First-principles data

[PBE+D3(BJ)] ZrAsBr (P3m1), sheet, 5 layers: average distance from each atom to its closest neighbor = 2.688 Å, geometric thickness (center to center of the outermost atoms) = 28.28 Å, average interlayer spacing = 6.246 Å
[DFT-PBE] fluorite-type PtAl2 (Fm-3m), (110) surface, 8.4 Å film: average distance from each atom to its closest neighbor = 2.522 Å, slab thickness between the outermost nuclei = 6.141 Å, shortest nearest-neighbor distance = 2.521 Å
[DFT-PBE] PdNiSi2 (No. 11), (010) surface, 6.8 Å film: average distance from each atom to its closest neighbor = 2.291 Å, slab thickness between the outermost nuclei = 4.971 Å, shortest nearest-neighbor distance = 2.215 Å
[DFT-PBE] FeNi4 (No. 12), (100) surface, 7.2 Å film: average distance from each atom to its closest neighbor = 2.436 Å, slab thickness between the outermost nuclei = 6.260 Å, shortest nearest-neighbor distance = 2.417 Å
[DFT-PBEsol] SrInAl2Sb (No. 156), (11-20) surface, 6.8 Å film: average distance from each atom to its closest neighbor = 2.878 Å, slab thickness between the outermost nuclei = 5.371 Å, shortest nearest-neighbor distance = 2.718 Å
[DFT-PBE] Hf2PbSi (No. 31), (100) surface, 5.9 Å film: average distance from each atom to its closest neighbor = 2.769 Å, slab thickness between the outermost nuclei = 5.250 Å, shortest nearest-neighbor distance = 2.676 Å
[DFT-PBE] NaCl-type indium arsenide, (001) surface, 8.6 Å film: average distance from each atom to its closest neighbor = 2.831 Å, slab thickness between the outermost nuclei = 5.821 Å, shortest nearest-neighbor distance = 2.792 Å
[DFT (LDA)] low cristobalite (silica), (001) surface, 5.2 Å film: average distance from each atom to its closest neighbor = 1.561 Å, slab thickness between the outermost nuclei = 3.652 Å, shortest nearest-neighbor distance = 1.515 Å
[DFT-PBE] Ag2Tl2AsCl (No. 31), (100) surface, 4.6 Å film: average distance from each atom to its closest neighbor = 2.694 Å, slab thickness between the outermost nuclei = 3.400 Å, shortest nearest-neighbor distance = 2.461 Å
[DFT (r2SCAN)] InAlSb2 (No. 156), (11-20) surface, 8.9 Å film: average distance from each atom to its closest neighbor = 2.702 Å, slab thickness between the outermost nuclei = 7.532 Å, shortest nearest-neighbor distance = 2.641 Å
[DFT-PBEsol] full-Heusler Co2ZrGa (No. 225), (110) surface, 6.3 Å film: average distance from each atom to its closest neighbor = 2.492 Å, slab thickness between the outermost nuclei = 4.366 Å, shortest nearest-neighbor distance = 2.413 Å
[DFT (r2SCAN)] TaNbRu2 (No. 123), (110) surface, 8.6 Å film: average distance from each atom to its closest neighbor = 2.641 Å, slab thickness between the outermost nuclei = 6.701 Å, shortest nearest-neighbor distance = 2.563 Å
[DFT-PBEsol] hafnium titanate (No. 12), (100) surface, 15.0 Å film: average distance from each atom to its closest neighbor = 1.962 Å, slab thickness between the outermost nuclei = 13.85 Å, shortest nearest-neighbor distance = 1.913 Å
[PBE+D3(BJ)] ZrSeTe (No. 156), freestanding sheet, 2 layers: average distance from each atom to its closest neighbor = 2.753 Å, geometric thickness (center to center of the outermost atoms) = 9.786 Å, average interlayer spacing = 6.364 Å
[DFT (r2SCAN)] zinc-blende tantalum carbide, (110) surface, 17.0 Å film: average distance from each atom to its closest neighbor = 2.059 Å, slab thickness between the outermost nuclei = 15.41 Å, shortest nearest-neighbor distance = 2.009 Å
[DFT-PBE] Au4Cu (No. 166), (10-11) surface, 5.0 Å film: average distance from each atom to its closest neighbor = 2.693 Å, slab thickness between the outermost nuclei = 4.485 Å, shortest nearest-neighbor distance = 2.610 Å
[DFT-PBEsol] FeCo3, (001) film, about 8 Å thick ({111} on the underlying cubic axes), with Mn for the outermost Fe: average distance from each atom to its closest neighbor = 2.432 Å, geometric thickness (center to center of the outermost atoms) = 6.201 Å, d_NN between a substituted site and the rest of the film = 2.459 Å
[DFT-PBEsol] BAlP2 (No. 160), (11-20) surface, 5.3 Å film: average distance from each atom to its closest neighbor = 2.008 Å, slab thickness between the outermost nuclei = 4.279 Å, shortest nearest-neighbor distance = 1.864 Å
[DFT (r2SCAN)] KLaTiO4 (No. 129), (100) surface, 3.8 Å film: average distance from each atom to its closest neighbor = 2.064 Å, slab thickness between the outermost nuclei = 4.193 Å, shortest nearest-neighbor distance = 1.709 Å
[DFT-PBE] rhombohedral aluminum carbide, (11-20) surface, 6.7 Å film: average distance from each atom to its closest neighbor = 1.960 Å, slab thickness between the outermost nuclei = 5.184 Å, shortest nearest-neighbor distance = 1.930 Å
[DFT-PBEsol] Ni2PAs (No. 187), (11-20) surface, 7.0 Å film: average distance from each atom to its closest neighbor = 2.231 Å, slab thickness between the outermost nuclei = 5.606 Å, shortest nearest-neighbor distance = 2.171 Å
[DFT-PBEsol] Li2NbBiO6 (No. 148), (11-20) surface, 5.2 Å film: average distance from each atom to its closest neighbor = 1.940 Å, slab thickness between the outermost nuclei = 4.718 Å, shortest nearest-neighbor distance = 1.762 Å
[DFT-PBE] Au2S3 (Fdd2), (010) surface, 7.2 Å film: average distance from each atom to its closest neighbor = 2.324 Å, slab thickness between the outermost nuclei = 6.722 Å, shortest nearest-neighbor distance = 2.214 Å
[DFT (LDA)] Pt2Mo-type VNi2 (Immm), (001) surface, 14.8 Å film: average distance from each atom to its closest neighbor = 2.447 Å, slab thickness between the outermost nuclei = 13.49 Å, shortest nearest-neighbor distance = 2.439 Å
[DFT-PBEsol] L12 TaCo3 (No. 221), (111) surface, 4.1 Å film: average distance from each atom to its closest neighbor = 2.419 Å, slab thickness between the outermost nuclei = 1.948 Å, shortest nearest-neighbor distance = 2.419 Å
[PBE+D3(BJ)] NbMoWS6 (No. 1), freestanding sheet, 2 layers: average distance from each atom to its closest neighbor = 2.411 Å, geometric thickness (center to center of the outermost atoms) = 9.024 Å, average interlayer spacing = 5.902 Å
[DFT-PBE] GeSiO4 (No. 4), (001) surface, 7.1 Å film: average distance from each atom to its closest neighbor = 1.649 Å, slab thickness between the outermost nuclei = 6.791 Å, shortest nearest-neighbor distance = 1.637 Å
[DFT-PBE] TaN (P63/mmc), (10-10) surface, 7.6 Å film: average distance from each atom to its closest neighbor = 2.175 Å, slab thickness between the outermost nuclei = 6.298 Å, shortest nearest-neighbor distance = 2.122 Å
[DFT-PBEsol] TaNbC2 (No. 187), (11-20) surface, 3.7 Å film: average distance from each atom to its closest neighbor = 2.053 Å, slab thickness between the outermost nuclei = 2.890 Å, shortest nearest-neighbor distance = 1.997 Å
[DFT-PBE] ZnZr2 (I4/mmm), (101) surface, 6.3 Å film: average distance from each atom to its closest neighbor = 2.958 Å, slab thickness between the outermost nuclei = 4.782 Å, shortest nearest-neighbor distance = 2.936 Å
[DFT (LDA)] HfTi2N2O (No. 107), (110) surface, 6.5 Å film: average distance from each atom to its closest neighbor = 2.054 Å, slab thickness between the outermost nuclei = 4.537 Å, shortest nearest-neighbor distance = 1.952 Å
[DFT (r2SCAN)] Ru2PtNi2Al5 (No. 123), (110) surface, 8.5 Å film: average distance from each atom to its closest neighbor = 2.482 Å, slab thickness between the outermost nuclei = 6.537 Å, shortest nearest-neighbor distance = 2.351 Å